With PBEsol on rescaled r2SCAN geometries, we obtain for a free-standing wire, 1.2 nm across and running along [110], of ruthenium aluminide [No. 221] (36 atoms per unit cell, composition Al18Ru18) (remark: this method missed its lab check on elements' work functions) a work function Φ of 4.35 eV.
Calculations on a substrate-free layer, 1.13 nm thick, parallel to the (110) plane of molybdenum disilicide [No. 139] (5 layers of atoms, upper face decorated with ordered nitrogen adatoms at an areal density of 5.6 nm⁻²) with r2SCAN (remark: this method missed its lab check on elements' work functions) yield an electron work function W, mean of the top and bottom sides of 4.55 eV.
Calculations on the CHC(ads) layer on TaN(10-11) (ε phase, N-term.) (A = 1.12 nm²) with rev-vdW-DF2 yield a work function at a coverage of 7.1 per nm² of 4.12 eV and an average QTAIM (Bader) charge per adsorbate at 7.1 nm⁻² of -0.60 e.
Calculations on CH3O* on Hf/N-terminated HfN(100) (A = 1.03 nm²) with rev-vdW-DF2 (remark: the program warned about an electronic state) yield a work function at a coverage of 9.7 per nm² of 3.48 eV and an average QTAIM (Bader) charge per adsorbate at 9.7 nm⁻² of -0.58 e.
With PBEsol on rescaled r2SCAN geometries, we obtain for a substrate-free layer, 0.63 nm thick, parallel to the (100) plane of molybdenum [No. 229] (4 layers of atoms, upper face decorated with ordered fluorine adatoms at an areal density of 10.1 nm⁻²) (remark: this method missed its lab check on elements' work functions) an electron work function W, mean of the top and bottom sides of 4.68 eV.
With PBEsol on rescaled r2SCAN geometries, we obtain for a substrate-free layer, 0.74 nm thick, parallel to the (100) plane of rhodium aluminide [No. 221] (5 atomic planes, top and bottom surfaces terminated by aluminum) (remark: this method missed its lab check on elements' work functions) a work function Φ of 3.98 eV.
Calculations on a free-standing 0.62 nm thick (110) film of RuSi [Pm-3m] (3 atomic layers) with RPBE on rescaled r2SCAN geometries (remark: this method missed its lab check on elements' work functions) yield a work function Φ of 4.73 eV.
With rev-vdW-DF2, we obtain for an adlayer of atomic O on Si-terminated NiSi2(111) (1.15 nm² cell) (remark: the surface itself rearranges; lies above a mixture of thinner and denser layers in rev-vdW-DF2) a work function at a coverage of 5.2 per nm² of 5.78 eV, an average QTAIM (Bader) charge per adsorbate at 5.2 nm⁻² of -1.42 e, a work function at a coverage of 7.8 per nm² of 5.96 eV and an average QTAIM (Bader) charge per adsorbate at 7.8 nm⁻² of -1.46 e.
Calculations on Ni(111) with one atom added on the surface (cell area 1.30 nm²) with r2SCAN+rVV10 yield a Φ of 4.60 eV.
Calculations on a substrate-free layer, 0.41 nm thick, parallel to the (111) plane of copper [No. 225] (2 ML thick) with r2SCAN (remark: this method missed its lab check on elements' work functions) yield a work function Φ of 4.78 eV.
With RPBE//r2SCAN+rVV10, we obtain for initially bare NiAl(110), after adsorbing 4.3 H per nm² (0.92 nm² cell) (remark: r2SCAN+rVV10 missed its lab check on level shifts) a Φ of 4.41 eV and a Δφ vs. the unmodified surface of -0.21 eV.
With rev-vdW-DF2, we obtain for CO on Ni-terminated delta-Ni2Si(100), cell setting b < a < c (A = 1.05 nm²) a work function at a coverage of 1.0 per nm² of 5.13 eV, an average QTAIM (Bader) charge per adsorbate at 1.0 nm⁻² of -0.18 e, a work function at a coverage of 3.8 per nm² of 5.56 eV, an average QTAIM (Bader) charge per adsorbate at 3.8 nm⁻² of -0.16 e, a work function at a coverage of 5.7 per nm² of 5.70 eV and an average QTAIM (Bader) charge per adsorbate at 5.7 nm⁻² of -0.16 e.
Calculations on a free-standing wire, 1.52 nm across and running along [110], of gold [No. 225] (30 atoms per period) with PBEsol on rescaled r2SCAN geometries (remark: this method missed its lab check on elements' work functions) yield a work function Φ of 5.24 eV.
Calculations on N(CH3)3 adlayer on Al-terminated Al3Ti(110) (A = 1.4 nm²) with rev-vdW-DF2 (remark: at best metastable in rev-vdW-DF2) yield a work function at a coverage of 2.9 per nm² of 2.24 eV.
With rev-vdW-DF2, we obtain for an adlayer of atomic I on Si-terminated tetragonal WSi2(112) (1.24 nm² cell) (remark: the surface itself rearranges) a work function at a coverage of 8.0 per nm² of 4.88 eV, an average QTAIM (Bader) charge per adsorbate at 8.0 nm⁻² of -0.35 e, a work function at a coverage of 8.8 per nm² of 4.85 eV, an average QTAIM (Bader) charge per adsorbate at 8.8 nm⁻² of -0.32 e, a work function at a coverage of 9.6 per nm² of 4.68 eV and an average QTAIM (Bader) charge per adsorbate at 9.6 nm⁻² of -0.32 e.
With r2SCAN+rVV10, we obtain for an inhibitor layer of 1,3-diisopropylimidazol-2-ylidene (bound by IiPr → C9H15N2* + ½ H2) on bare Ru(0001) (1.57 nm² cell, 0.6 molecules per nm²) a Φ of 3.83 eV.
Calculations on a coherent epitaxial Fe film on V(110) (2 ML) with r2SCAN+rVV10 (remark: the program warned about an electronic state; the slab's magnetism may be an artefact) yield a Φ of 4.64 eV, a shortest interfacial bond length to substrate V of 2.50 Å, a Bader charge per atom in the first layer of -0.26 e, a magnitude of the topmost atomic layer's Hirshfeld magnetic moment per atom (spin only) of 2.97 μB and a surface d-band center vs. EF, top layer of -1.09 eV.
Calculations on CH3* on Al/Ir-terminated IrAl(110) (A = 1.02 nm²) with rev-vdW-DF2 yield a work function at a coverage of 9.8 per nm² of 4.30 eV, an average QTAIM (Bader) charge per adsorbate at 9.8 nm⁻² of -0.28 e, a work function at a coverage of 10.8 per nm² of 4.19 eV, an average QTAIM (Bader) charge per adsorbate at 10.8 nm⁻² of -0.30 e, a work function at a coverage of 11.7 per nm² of 4.09 eV and an average QTAIM (Bader) charge per adsorbate at 11.7 nm⁻² of -0.30 e.
With rev-vdW-DF2, we obtain for C/Co(0001) adlayer system with atomic C (A = 0.85 nm²) (remark: the surface itself rearranges; lies above a mixture of thinner and denser layers in rev-vdW-DF2) a work function at a coverage of 7.1 per nm² of 5.35 eV, an average QTAIM (Bader) charge per adsorbate at 7.1 nm⁻² of -0.80 e, a work function at a coverage of 9.4 per nm² of 5.47 eV and an average QTAIM (Bader) charge per adsorbate at 9.4 nm⁻² of -0.85 e.
Calculations on a single Cd adatom on freestanding graphene with a four-atom hole (one C and its three neighbours) passivated by one H per rim atom (6 rim atoms) (adatom binding site, substrate supercell of 74 atoms) with r2SCAN+rVV10 yield an E_vac − EF on the atom's side of 4.30 eV.
Calculations on a substrate-free layer, 1.89 nm thick, parallel to the (111) plane of scandium trialuminide [No. 221] (8 layers of atoms, upper face decorated with ordered nitrogen adatoms at an areal density of 3.5 nm⁻²) with PBEsol on rescaled r2SCAN geometries (remark: this method missed its lab check on elements' work functions) yield an electron work function W, mean of the top and bottom sides of 4.54 eV.
Calculations on an adlayer of CN on Si-terminated PtSi(011) (axes b < a < c) (A = 1.58 nm²) with rev-vdW-DF2 (remark: the surface itself rearranges; lies above a mixture of thinner and denser layers in rev-vdW-DF2) yield a work function at a coverage of 7.6 per nm² of 7.30 eV and an average QTAIM (Bader) charge per adsorbate at 7.6 nm⁻² of -0.72 e.
With PBEsol on rescaled r2SCAN geometries, we obtain for a free-standing 0.77 nm thick (100) film of Ir [Fm-3m] (4 atomic layers, with 6.7 H atoms/nm² adsorbed in an ordered layer on the top face) (remark: this method missed its lab check on elements' work functions) an electron work function W, mean of the top and bottom sides of 5.68 eV.
Calculations on one rhodium atom on free-standing graphene with a six-atom hole (one ring) whose 6 rim atoms are replaced by nitrogen (adatom binding site, substrate supercell of 66 atoms) with r2SCAN+rVV10 yield an E_vac − EF on the atom's side of 4.08 eV.